B2GP-PLYP-D3(BJ)//ωB97X-D3(BJ) run on gaseous HfH(iPr)3, name: hydridotriisopropylhafnium (remark: not checked against measurements; the ion is at best metastable) finished: electron affinity (adiabatic) = -0.22 eV, VDE (anion) = 0.39 eV